Simulation summary

Mn3Co2Ge3 (P63/mcm); r2SCAN; total magnetic moment per atom 1.33 Bohr magnetons per atom
monoclinic BeSnPAs (Cc, #9), V_P^{0} defect, 32-atom cell, chemical potentials of the pure elements; PBEsol; defect formation energy 2.04 eV